{"formula": "GaAlNP", "sg": "R3m, rhombohedral", "xc": "PET-OMat-S (machine-learned potential)", "bulk modulus [GPa]": 98}
{"formula": "Ag3Bi2SbS6", "sg": "P-3m1", "xc": "DFT (PBE)", "lattice constant a [Å]": 4.020, "lattice constant c [Å]": 19.04, "density [g/cm³]": 6.579, "mean distance to the nearest neighbour [Å]": 2.799}
{"formula": "In2Ga2SSe3", "sg": "P3m1, trigonal", "case": "-1% biaxial strain in the (0001) plane", "xc": "PBE+D3(BJ)", "volume [Å³/atom]": 25.6}
{"formula": "TaOTe", "sg": "Pmn21, orthorhombic", "case": "at 5 GPa", "xc": "DFT (PBEsol)", "lattice constant a [Å]": 3.518, "lattice constant b [Å]": 5.226, "lattice constant c [Å]": 5.542, "density [g/cm³]": 10.58, "mean distance to the nearest neighbour [Å]": 2.273, "shortest distance from O to its first shell of neighbours [Å]": 2.032}
{"formula": "Au2ClI", "sg": "R-3m", "xc": "RPBE", "density of states within about 0.2 eV of the Fermi level [states/eV per atom]": 0.318, "mean Fermi velocity [10⁵ m/s]": 3.636}
{"formula": "WMoO6", "sg": "Amm2, orthorhombic", "case": "at 3 GPa", "xc": "GLLB-SC", "remark": "doubtful", "electron effective mass [m_e]": 0.56}
{"formula": "Pt2SeTe3", "sg": "Pm", "xc": "DFT (PBEsol)", "remark": "doubtful: it relaxed to a cell whose proportions differ from the given one's by over 8%", "formation energy [eV/atom]": -0.40}
{"formula": "SrHfCu8Ge2", "sg": "Cmmm", "case": "-2.4% biaxial strain in the (010) plane", "xc": "DFT (PBEsol)", "density of states within about 0.4 eV of the Fermi level [states/eV per atom]": 0.416, "mean in-plane stress, positive in tension [GPa]": -6.212}
{"formula": "Ga2BP3", "sg": "Imm2, orthorhombic", "case": "at 5 GPa", "xc": "PBE+D4", "hole mass (harmonic mean over directions) [m_e]": 0.246}
{"formula": "BiIn3Se2Te4", "sg": "Imm2, orthorhombic", "xc": "revPBE", "calculated band gap [eV]": 0.00}
{"formula": "Re2S3Te", "sg": "P3m1, trigonal", "xc": "DFT (PBEsol)", "magnetic moment [μB/atom]": 0.00}
{"formula": "SiC", "sg": "Pmma", "xc": "BLYP", "lowest optical phonon at the zone centre (negative if imaginary) [cm⁻¹]": 213.8}
{"formula": "BiSbTe3", "case": "two-dimensional structure, +0.75% biaxial strain in its plane", "xc": "HSE06@PBE", "calculated band gap [eV]": 1.15}
{"formula": "α-germanium nitride", "xc": "DFT (r2SCAN)", "electron effective mass [m_e]": 0.26}
{"formula": "MgZn3O4", "sg": "C2/m, monoclinic", "xc": "SevenNet-l3i5 (machine-learned potential)", "lowest optical phonon at the zone centre (negative if imaginary) [cm⁻¹]": 119.9}
{"formula": "TiReS3Se", "sg": "P3m1, trigonal", "xc": "DFT (LDA)", "remark": "doubtful: it includes the strain energy of another functional's geometry", "formation energy [eV/atom]": -0.89}